Calculated properties

At the GGA-PBEsol level, a (11-20)-oriented surface of rhombohedral InGaTe2 (R-3m, #166) (thickness t = 8.5 Å) shows a mean distance to the nearest neighbour of 2.794 Å, a distance between the film's outermost nuclei of 6.906 Å and a shortest distance between two atoms of 2.674 Å.
At the GGA-PBE level, a (11-20)-oriented surface of trigonal Cu2AlGaO4 (P-3m1, #164) (thickness t = 7.4 Å) shows a mean distance to the nearest neighbour of 1.859 Å, a distance between the film's outermost nuclei of 6.167 Å and a shortest distance between two atoms of 1.780 Å.
According to GGA-PBEsol, a (010)-oriented surface of monoclinic TaNbO5 (P21/m, #11) (thickness t = 5.7 Å) has a mean distance to the nearest neighbour of 1.864 Å, a distance between the film's outermost nuclei of 5.158 Å and a shortest distance between two atoms of 1.800 Å.
According to r2SCAN meta-GGA, the (11-20) surface of beta-NaS (P63/mmc) (11.2 Å film) has a mean distance to the nearest neighbour of 2.462 Å, a distance between the film's outermost nuclei of 8.825 Å and a shortest distance between two atoms of 2.147 Å.
At the GGA-PBEsol level, a (110)-oriented surface of zincblende indium monophosphide (F-43m, #216) (thickness t = 6.2 Å) shows a mean distance to the nearest neighbour of 2.526 Å, a distance between the film's outermost nuclei of 4.612 Å and a shortest distance between two atoms of 2.509 Å.
At the PBE+D3(BJ) level, a sheet of CuSnO2 (P4mm) (3 layers) shows a mean distance to the nearest neighbour of 2.030 Å, a height between the outermost atoms of 9.940 Å and a mean spacing of the layers of 4.207 Å.
At the GGA-PBE level, a (11-20)-oriented surface of rhombohedral In2Al3Sb5 (R3m, #160) (thickness t = 4.5 Å) shows a mean distance to the nearest neighbour of 2.686 Å, a distance between the film's outermost nuclei of 3.104 Å and a shortest distance between two atoms of 2.641 Å.
According to GGA-PBE, a (001)-oriented surface of gamma-lithium aluminium oxide (thickness t = 9.4 Å) has a mean distance to the nearest neighbour of 1.777 Å, a distance between the film's outermost nuclei of 8.040 Å and a shortest distance between two atoms of 1.676 Å.
At the GGA-PBEsol level, the (11-20) surface of WAlN2 (P3m1) (5.9 Å film) shows a mean distance to the nearest neighbour of 1.873 Å, a distance between the film's outermost nuclei of 4.617 Å and a shortest distance between two atoms of 1.810 Å.
According to GGA-PBEsol, the (10-10) surface of MnSe (P63/mmc) (13.1 Å film) (remark: not the ground state) has a mean distance to the nearest neighbour of 2.583 Å, a distance between the film's outermost nuclei of 12.02 Å and a shortest distance between two atoms of 2.578 Å.
According to PBE+D3(BJ), a two-dimensional (2D) nanosheet of trigonal MoSSe (P-3m1, #164) (thickness of 2 layers) has a mean distance to the nearest neighbour of 2.445 Å, a height between the outermost atoms of 9.402 Å and a mean spacing of the layers of 6.100 Å.
At the GGA-PBE level, a (001)-oriented surface of monoclinic AuIn2Sn2 (C2/m, #12) (thickness t = 12.7 Å) shows a mean distance to the nearest neighbour of 2.976 Å, a distance between the film's outermost nuclei of 10.76 Å and a shortest distance between two atoms of 2.910 Å.